Calculated properties

| Compound | Case | Theory | Remark | Absolute IR intensity A per cell (E-field perpendicular to the surface) [km/mol] |
|---|---|---|---|---|
| a-SiO₂ surface at a coverage of 4.1 OH/nm² | band of the bend of OH bonded to Si (mixed with the motion of the slab's own bonds; Si-O stretch of OH bonded to Si; the 2nd highest in wavenumber of 3 such; one mode per cell) at the reacting site before the step O-H* + Si(nPr)(OMe)3 → O-Si(OMe)3* + C3H8, 1.5 nm² supercell | r2SCAN+rVV10 | not checked against measurements; one small patch, and a learned potential made the glass; less sure, as it couples to atoms that were held | 62 |